We ran PET-OMat-S (machine-learned potential) on a (1 1 0)-oriented surface of chromium manganese telluride (CrMnTe2) (#123) (11.5 Å thick film) and found that its surface energy is 0.26 J/m².
When a (1 1 1)-oriented surface of Zr-Al compound Zr3Al (#221) (10.0 Å thick film) is calculated with r2SCAN meta-GGA (remark: doubtful: it includes the strain energy of another functional's geometry), the surface energy is 1.84 J/m².
We ran MS2 on B2 CoGa(1 1 0) (10.2 Å thick film) (remark: doubtful: it includes the strain energy of another functional's geometry) and found that its surface energy is 1.86 J/m².
When a (1 0 0)-oriented surface of NaBiS2 (sodium bismuth sulfide) (#43) (10.2 Å thick film) is calculated with DFT (PBE), the surface energy is 0.48 J/m².
When a (11-20)-oriented surface of magnesium cadmium telluride (MgCdTe2) (#156) (4.6 Å thick film) is calculated with DFT-LDA (remark: doubtful: it includes the strain energy of another functional's geometry), the surface energy is 0.33 J/m².
We ran DFT-LDA on the (11-20) surface of Sc3AlN4 (R-3m) (6.3 Å film) (remark: doubtful: it includes the strain energy of another functional's geometry) and found that its surface energy is 2.90 J/m².
When Zn5Se3Te2(1 0 0) (#44) (8.2 Å thick film) is calculated with DFT (PBEsol), the surface energy is 0.35 J/m².
When a (1 0 1)-oriented surface of Ta-Co compound Ta2Co (#140) (9.7 Å thick film) is calculated with EAM (force field), the surface energy is 2.28 J/m².
We ran DFT-LDA on a (1 1 0)-oriented surface of SnS (tin monosulfide) (#62) (9.4 Å thick film) (remark: doubtful: it includes the strain energy of another functional's geometry) and found that its surface energy is 0.54 J/m².
We ran DFT (PBE) on a (1 1 0)-oriented surface of NbP (niobium phosphide) (#109) (10.6 Å thick film) and found that its surface energy is 2.17 J/m².
When a (0 1 0)-oriented surface of rhodium platinum oxide (RhPtO4) (#65) (6.4 Å thick film) is calculated with DFT (PBEsol), the surface energy is 1.13 J/m².
When the (001) surface of LuNbO4 (P2/c) (10.4 Å film) is calculated with r²SCAN+rVV10 (remark: doubtful: it includes the strain energy of another functional's geometry), the surface energy is 1.28 J/m².
We ran MACE-MPA-0+D3(BJ) (machine-learned potential) on α-magnesium bismuthide(11-20) (#164) (9.3 Å thick film) and found that its surface energy is 0.61 J/m².
We ran r2SCAN meta-GGA on Al2PAs(11-20) (#160) (7.9 Å thick film) (remark: doubtful: it includes the strain energy of another functional's geometry) and found that its surface energy is 0.93 J/m².
When the (100) surface of SnSiO4 (I-4) (13.1 Å film) is calculated with DFT (PBE), the surface energy is 0.73 J/m².
When hcp titanium(0001) (18.6 Å thick film) is calculated with MEAM (force field), the surface energy is 2.03 J/m². As measured, Ti (P63/mmc) has a mean surface energy of 1.7 J/m².
When wurtzite mercury telluride(10-10) (15.9 Å thick film) is calculated with PBEsol+D3(BJ) (remark: doubtful: it includes the strain energy of another functional's geometry), the surface energy is 0.34 J/m².
When a (10-10)-oriented surface of Pd-Ni compound PdNi (#166) (3.9 Å thick film) is calculated with EAM (force field), the surface energy is 1.79 J/m².
We ran DFT (PBEsol) on AgBiSCl2(1 0 0) (#63) (8.0 Å thick film) and found that its surface energy is 0.27 J/m².
We ran DFT (PBE) on β-copper(I) chloride(11-20) (7.6 Å thick film) and found that its surface energy is 0.00 J/m².
We ran DFT (PBE) on the (010) surface of In6P5As (Cm) (12.5 Å film) (remark: doubtful: it includes the strain energy of another functional's geometry) and found that its surface energy is 0.59 J/m².
When the (10-10) surface of La2Pd4CdPb (P-3m1) (4.0 Å film) is calculated with revPBE (remark: doubtful: it includes the strain energy of another functional's geometry), the surface energy is 1.08 J/m².
We ran rigid-ion Morse (force field) on a (1 0 0)-oriented surface of TiSiO4 (titanium orthosilicate) (#65) (15.6 Å thick film) and found that its surface energy is 1.96 J/m².
We ran DFT (PBE) on cubic aluminum arsenide(1 1 0) (16.2 Å thick film) and found that its surface energy is 0.71 J/m².